At the RPBE//r2SCAN+rVV10 level, the etch step (*NH)(*O)2SiF + HF(g) + NH3(g) → (*NH)(*O)SiF2 + *OH + NH3(g) (HF breaking the Si-O back bond, with NH3 as the proton's relay; NH in place of one of the site's O neighbours) on α-cristobalite SiO2(101) with 4.9 single silanols per nm² (1.63 nm² cell) (remark: r2SCAN+rVV10 missed its lab check on barriers; a barrierless path may exist; the saddle may be that of another motion) shows a relative TS energy (separated reactants = 0) of 0.43 eV and a reverse barrier from an intermediate of 0.00 eV.

According to rev-vdW-DF2//r2SCAN+rVV10, the reaction [C4H4N]* + Hf(NMe2)4 → NMe2* + [C4H4N]Hf(NMe2)3* (Hf(NMe2)4 = tetrakis(dimethylamido)hafnium) at a full inhibitor layer of pyrrole (bound by pyrrole → C4H4N* + ½ H2; 4.0 per nm²) on clean copper (111) surface (slab cell with a surface area of 1.48 nm²) (remark: not checked against measurements) has an ETS − E(separated reactants) of 1.12 eV and an activation barrier from the adsorbed state of 1.87 eV.